Al1 N3 Sc1 Y1 (space group #107), at 12 gigapascals | DFT (PBE) | ΔV/V_0 -6.069 %
Hg2 P2 Pb1 (space group #115), at 3 gigapascals | DFT (PBE) | ΔV/V_0 -4.750 %